{"formula": "PdSe₂ (palladium diselenide)", "sg": "P6₃/mmc, No. 194", "xc": "vdW-DF2", "formation enthalpy [eV per atom]": -0.01}